We ran LAK on NiAl3 (space group R-3m) and found that its DOS near E$_{F}$ (about ±0.2 eV) is 0.251 states/eV per atom and its Fermi-surface average of v$_{F}$ is 7.539 10⁵ m/s.
When In$_{6}$P$_{5}$As (space group P$\bar{4}$m2) is calculated with GFN1-xTB (tight binding), the bulk modulus B$_{0}$ is 65 GPa.
We ran GGA-PBEsol on Pt$_{3}$Au (space group Cmmm) and found that its DOS near E$_{F}$ (about ±0.2 eV) is 1.163 states/eV per atom.
We ran AM05 on TiGeSi$_{2}$O$_{8}$ (space group P3m1) and found that its m$_{e}$* is 4.03 mₑ.
When MnFePtCo5 (space group Pmmm) is calculated with DFT-LDA, the net magnetization is 1.2 μ_B/atom.
When MnCoPtNi (space group Pmmm) (+1.5% biaxial strain in the (001) plane) is calculated with DFT-LDA, the net magnetization is 1.0 μ_B/atom.
We ran PW91 on RuNi (space group R$\bar{3}$m) and found that its V/N is 13 Å3/atom.
We ran r2SCAN meta-GGA on V$_{2}$TaNbS$_{8}$ (space group C2/m) and found that its DOS near E$_{F}$ (about ±0.4 eV) is 0.650 states/eV per atom.
We ran GGA-PBE on a 2D slab of CoMoS$_{2}$Se$_{2}$ (-1.5% uniaxial strain in its plane, at right angles to a shortest lattice vector) and found that its electron work function is 4.9 eV.
We ran MEAM (force field) on LiMg2 (space group P63/mmc) (+2% uniaxial strain along [0001]) and found that its E$_{strain}$ is 0.927 meV per atom and its stress along the uniaxial loading direction (positive for tension) is 0.649 GPa.
When NaCuF$_{2}$ (space group P4/mmm) is calculated with GGA-PBE, the V/N is 12 Å3/atom.
When NaLaTi$_{2}$O$_{6}$ (space group P4/mmm) is calculated with GGA-PBE, the elastic constant C$_{33}$ is 310.0 GPa and the elastic constant C$_{44}$ is 81.01 GPa.
We ran PET-OMAD-S (machine-learned potential) on ScAl$_{2}$BN$_{4}$ (space group Pm) and found that its V/N is 10 Å3/atom.
When Al$_{2}$PAs (space group P3m1) is calculated with HSE06 hybrid DFT, the theoretical lowest direct band-gap energy E$_{dir}$ is 2.615 eV.
We ran r2SCAN meta-GGA on Nb$_{4}$TaVC$_{2}$N$_{4}$ (space group Cm) (+2% uniaxial strain along [100]) and found that its DOS near E$_{F}$ (about ±0.4 eV) is 0.477 states/eV per atom, its E$_{strain}$ is 5.755 meV per atom and its stress along the uniaxial loading direction (positive for tension) is 8.672 GPa.
We ran GW (G0W0@PBE) on Mg$_{3}$SeTe$_{2}$ (space group P3m1) (-1% biaxial strain in the (0001) plane) and found that its theoretical lowest direct band-gap energy E$_{dir}$ is 3.061 eV.